r²SCAN predicts that Mn substituting for Si at the Σ5 (210)[001] symmetric tilt grain boundary in fluorite NiSi2 (substituting for Si 2.4 Å from the boundary plane, one solute atom per 1.30 nm²) (remark: not checked against measurements) has an energy of the segregated solute minus that of the solute on a substitutional site in bulk NiSi2 of 0.09 eV.
GGA-PBEsol gives Ni substituting for Si at the coincidence interface of Si-terminated NiSi2(111) with O-terminated α-quartz SiO2(0001) (one antisite atom per 0.88 nm², matched at 7:4 surface cells, rotated by 19.1°, SiO2 strained by 2.4% and 2.4%) (remark: not checked against measurements; an idealized interface, with no sites tried inside the SiO2; the partner has distorted) an energy change on moving the solute from a substitutional site in bulk NiSi2 to the most stable segregation site of 0.62 eV.
GGA-PBEsol predicts that Cu on a Si site at the Si-terminated NiSi2(111)/N-terminated TiN(111) coincidence interface (one solute per 0.88 nm² of interface, lattice-matched at 7:12 surface cells with a 10.9° twist, mismatch strain of -2.8% and -2.8% taken up by TiN) (remark: not checked against measurements; an idealized interface, with no sites tried inside the TiN) has an energy change on moving the solute from a substitutional site in bulk NiSi2 to the most stable segregation site of 0.57 eV.